Computed values

rVV10 run on cubic CaAu7 (Fm-3m, No. 225), neutral native gold interstitial (Au(i)), 32-atom host supercell, Ca-rich regime (remark: doubtful: it includes the strain energy of another functional's geometry) finished: formation energy = 3.36 eV
PET-OMat-S (machine-learned potential) run on rhombohedral Mg8ScPt6 (R-3, No. 148), neutral carbon at an interstitial site (C(i)), 30-atom supercell, elemental reference states finished: formation energy = 2.52 eV
optPBE-vdW run on tetragonal Mg3Ga2Si3N8 (P-4, No. 81), neutral missing magnesium atom (VMg) (site 2 of 2), 32-atom supercell, elemental reference states (remark: doubtful: it includes the strain energy of another functional's geometry) finished: formation energy = 6.17 eV
PBEsol run on monoclinic RbLiCd3O4 (Cm, No. 8), neutral antisite lithium on the cadmium sublattice (LiCd) (site 3 of 3), 27-atom supercell, elemental reference states finished: formation energy = 0.03 eV
r²SCAN run on tetragonal NbCuAl2 (P4/mmm, No. 123), neutral missing aluminum atom (VAl), 32-atom supercell, elemental reference states finished: formation energy = 2.75 eV
PBEsol run on trigonal Ba3Sc2NbO9 (P-3m1, No. 164), neutral antisite niobium on the scandium sublattice (NbSc), 30-atom supercell, elemental reference states finished: formation energy = -2.94 eV
MACE-MPA-0 (machine-learned potential) run on tetragonal SrRu2SiP (I4mm, No. 107), neutral missing strontium atom (VSr), 25-atom supercell, elemental reference states finished: formation energy = 3.49 eV
r²SCAN run on orthorhombic Sr4PdZn3 (Pmm2, No. 25), neutral native zinc interstitial (Zn(i)), 32-atom supercell, elemental reference states finished: formation energy = 0.64 eV
r²SCAN run on trigonal Ga5AlN5As (P3m1, No. 156), neutral native aluminum interstitial (Al(i)), 48-atom supercell, elemental reference states (remark: doubtful: it includes the strain energy of another functional's geometry) finished: formation energy = 1.36 eV
MS-PBEl run on BaMg3La2 (P4/mmm), neutral La vacancy, 24-atom cell, from the pure elements (remark: doubtful: it includes the strain energy of another functional's geometry) finished: formation energy = 1.62 eV
r²SCAN run on trigonal Ba3Se2Po (P-3m1, No. 164), neutral hydrogen at an interstitial site (H(i)), 24-atom supercell, elemental reference states finished: formation energy = 1.68 eV
HSE06 run on Pt3Te8 (R-3), neutral H interstitial, 33-atom cell, Te-rich (remark: doubtful: it includes the strain energy of another functional's geometry) finished: formation energy = 0.43 eV